Calculated properties

Within r2SCAN+rVV10, a neutral vacant nickel site (site 1 of 2) in Ni2FeRhO6 [R3] (vs. pure elements, 40 atoms/cell) (remark: doubtful: it includes the strain energy of another functional's geometry) is found to have a defect formation enthalpy ΔHf of 3.2 eV.
InZnLaCa [F-43m] was studied in HSE06, where its calculated band gap Eg equals 0.0 eV.
LaHCl2 [R3m] was studied in LDA, where its calculated widest band gap in the vicinity of the Fermi level equals 3.975 eV and its calculated HOMO-LUMO energy gap ΔEHL equals 3.975 eV.
Indium on the mercury site in HgBeS2 [P-4m2] (1/8 substitution) was studied in SOGGA, where its substitution energy equals 0.4 eV.
A (001) slab of Ti4C2O [C2/m] (thickness t = 13.9 Å) was studied in HSE06, where its mean density of states in a window of roughly ±0.2 eV centred on EF equals 0.364 states/eV per atom.
A (110) slab of Ni5Ir4 [I4/mmm] (thickness t = 5.5 Å) was studied in vdW-DF2, where its work function φ equals 5.1 eV.
Within HSE06, the (101) surface of RhAuIn4 [P4/mmm] (7.4 Å film) (remark: doubtful) is found to have a mean density of states in a window of roughly ±0.2 eV centred on EF of 0.403 states/eV per atom.
A (001) slab of TaInO4 [C2/m] (thickness t = 13.2 Å) was studied in r²SCAN, where its ionisation energy equals 8.6 eV.
CuPt7 [Fm-3m] was studied in HSE12, where its mean density of states in a window of roughly ±0.4 eV centred on EF equals 0.766 states/eV per atom.
Within RPA@r2SCAN, CdSiO3 [R-3] is found to have a formation enthalpy of -2.3 eV/atom. Experimentally, CdSiO3 (phase not stated) has a formation enthalpy of -284.5 kcal/mol (298 K).
A (110) slab of NbTi [P4/nmm] (thickness t = 9.2 Å) was studied in PET-OMat-S (machine-learned potential), where its surface energy σ equals 1.7 J m⁻².
GaAlAgPd6 [Fmm2] was studied in MS2 (remark: doubtful: it includes the strain energy of another functional's geometry), where its formation enthalpy equals -0.5 eV/atom.
A (001) slab of MoNb2 [I4/mmm] (thickness t = 19.4 Å) was studied in r2SCAN+rVV10, where its mean density of states in a window of roughly ±0.2 eV centred on EF equals 0.931 states/eV per atom.
Within GGA-PBEsol, Rh4MnTi5 [P4/mmm] is found to have a mean density of states in a window of roughly ±0.2 eV centred on EF of 0.749 states/eV per atom, a shear modulus (VRH average) of 65.79 GPa, an E_Hill of 178.4 GPa, an elastic stiffness constant C11 of 320.8 GPa, an elastic stiffness constant C12 of 129.1 GPa and an elastic stiffness constant C13 of 165.8 GPa.
A neutral vacant gold site (site 2 of 3) in Cu2Au5Mn [Pbam] (vs. pure elements, 32 atoms/cell) was studied in r²SCAN, where its defect formation enthalpy ΔHf equals 0.7 eV.
Within PET-MAD-S 1.6 (machine-learned potential), a neutral vacant niobium site in NbCs2Cl4I2 [I4/mmm] (vs. pure elements, 36 atoms/cell) is found to have a defect formation enthalpy ΔHf of 5.3 eV.